First-principles data

Crystal  System  Functional  Remark  Result
adsorbed (CH3)3CN on Mo(110) with preadsorbed O at 10.7 atoms/nm²  slab cell with a surface area of 1.12 nm²  r²SCAN+rVV10//rev-vdW-DF2  the same calculation in rev-vdW-DF2 missed its lab check on clean surfaces; the layer has a lower arrangement that the search missed  formation energy (against CH4(g), NH3(g) and H2(g)) 1.00 eV; change in adsorption energy from the clean surface (positive if weaker) 0.11 eV
adsorbed CNC(CH2)NC on Ru(0001) with preadsorbed N at 3.9 atoms/nm²  slab cell with a surface area of 1.02 nm²  optB88-vdW//rev-vdW-DF2  the same calculation in rev-vdW-DF2 missed its lab check on clean surfaces; the layer rearranges into a higher form than its reference, and a lower one may exist; the search may have missed a lower arrangement of the layer  formation energy (against CH4(g), NH3(g) and H2(g)) 6.52 eV; change in adsorption energy from the clean surface (positive if weaker) 1.14 eV
interstitial O in non-crystalline InGaZnO4  incorporated as peroxide when the defect charge is 0, one O forming bonds of 2.16 and 2.40 Å to In, the other of 1.86 Å to Ga and 2.24 Å to In, Fermi level at the CB minimum, chemical potential set by ½O2  r²SCAN  a learned potential made the glass; not checked against measurements, and a related check on crystals missed; one site in one model; the holes would rather be in the valence band  formation energy (charge 0) 0.85 eV
adsorbed C2H5 on Ir(111)  -  r²SCAN+rVV10//rev-vdW-DF2  the same calculation in rev-vdW-DF2 missed its lab check  formation energy (against CH4(g) and H2(g)) 0.78 eV